Computed values

Crystal	Case	Theory	Remark	Result
GaN(0001) with 75% of the surface Ga atoms bearing OH and 25% bearing H2O	reaction SiMe3(NMe2) → SiC5H15N(H)* (in which the surface's O-H bond parts, with what it took from the surface in brackets; SiMe3(NMe2) = (dimethylamino)trimethylsilane), 1.05 nm² cell, gas at 10 Pa	transition-state theory on optB88-vdW//r²SCAN+rVV10	r2SCAN+rVV10 missed its lab check on sticking probabilities; no saddle was found; the polar slab has an unscreened field; the slab has a lower form	log10 of the site-normalized forward reaction rate in s⁻¹ at 250 °C, treating the reaction as irreversible 4.3
Ru (0001), bare	reaction HfCl4 → HfCl3* + Cl* at a full inhibitor layer of C6H6 (bound by C6H6 → C6H6*; 2.5 per nm²), less one molecule per cell,, 1.57 nm² cell, gas at 10 Pa	transition-state theory on rev-vdW-DF2//r²SCAN+rVV10	not checked against measurements; no saddle was found; the inhibitors move aside, over an unknown barrier; the products lie above the transition state; with estimated vibrations	log10 of the site-normalized forward reaction rate in s⁻¹ at 250 °C, treating the reaction as irreversible 4.1
Mo (110), bare	reaction MoO2Cl2 → MoO2Cl* + Cl* at a full inhibitor layer of butanoic acid (bound by nPrCOOH → C4H7O* + O* + ½ H2; 3.9 per nm²), less one molecule per cell,, 1.54 nm² cell, gas at 10 Pa	transition-state theory on rev-vdW-DF2//r²SCAN+rVV10	not checked against measurements; with estimated vibrations	log10 of the site-normalized forward reaction rate in s⁻¹ at 400 °C, treating the reaction as irreversible 4.2
Co (0001), bare	reaction MoOF4 → MoOF3* + F*, 0.84 nm² cell, gas at 10 Pa	transition-state theory on r²SCAN+rVV10	this method missed its lab check on sticking probabilities; no saddle was found; the adsorbed molecule has a nearly broken bond	log10 of the site-normalized forward reaction rate in s⁻¹ at 250 °C, treating the reaction as irreversible 4.2
clean TiN(100) surface	reaction MoOCl4 → MoOCl3* + Cl* at a full inhibitor layer of pyridine (bound by pyridine → C5H4N* + ½ H2; 4.5 per nm²), less one molecule per cell,, 1.78 nm² cell, gas at 10 Pa	transition-state theory on rev-vdW-DF2//r²SCAN+rVV10	not checked against measurements; no saddle was found; the products lie above the transition state; with estimated vibrations	log10 of the site-normalized forward reaction rate in s⁻¹ at 400 °C, treating the reaction as irreversible 4.1